Simulation summary

With r2SCAN-L, we obtain for Pd4Ag2Hg (No. 71) an electronic density of states near the Fermi level (within about 0.2 eV) of 0.640 states/eV per atom.